bare monoclinic-phase HfO2 (-111) substrate, Si atom (bonded to H and 3 N, and to O of the surface) of intact adsorbed SiH(NMe2)3, coverage 0.76 per nm²
functional: r2SCAN ΔSCF on r2SCAN+rVV10 geometries
remark: its lab check passed, but had no case like this
core-level Si 2p3/2 binding energy (from the vacuum level of the adsorbate-free surface, calibrated to one measured line): 106.94 eV

bare Ta(110) surface, Si atom (in F3Si; bonded to 3 F, and to Ta of the surface) of reacted SiF4 (split into F3Si (on Ta) and F (on Ta)), coverage 0.81 per nm²
functional: RPBE ΔSCF on r2SCAN+rVV10 geometries
remark: its lab check passed, but had no case like this; other products may be lower
core-level Si 2p3/2 binding energy (from the Fermi level, calibrated to one measured line): 101.69 eV

hydroxylated wurtzite ZnO(0001), with 5.6 bridging OH per nm², Si atom (in SiH2; bonded to 2 H, and to 2 O of the surface) of reacted SiH2I2 (split into SiH2 (on O) and 2 × I (on Zn)), coverage 0.92 per nm²
functional: r2SCAN ΔSCF on r2SCAN+rVV10 geometries
remark: its lab check passed, but had no case like this; the slab has an unscreened polarization field; the slab's own field lowers the top's lines by roughly 0.2 eV against the substrate's; other products may be lower
core-level Si 2p3/2 binding energy (from the vacuum level of the adsorbate-free surface, calibrated to one measured line): 104.69 eV

clean (0001) surface of β-Si3N4, surface Si atom (bonded to 3 N, and to Cl of the adsorbate; 0.3 Å below the adsorbate-free surface's top heavy atom) beside reacted SiHCl3 (split into Cl2HSi (on N and Si) and Cl (on Si)), coverage 0.67 per nm²
functional: PBEsol ΔSCF on r2SCAN+rVV10 geometries
remark: its lab check passed, but had no case like this; the surface is metastable, as it has a lower form; other products may be lower
core-level Si 2p3/2 binding energy (from the vacuum level of the adsorbate-free surface, calibrated to one measured line): 107.20 eV
core-level Si 2p3/2 binding-energy shift (relative to the substrate's own line): 0.48 eV